Computed values

Task: estimate the DFT-r2SCAN result for Cr1 Sn2 in P6222.
Answer: average DOS within approximately ±0.2 eV of the Fermi level 0.573 states/eV per atom, spin polarization near the Fermi level -1.61 % and highest spin magnetic moment among all atomic sites 3.907 Bohr magnetons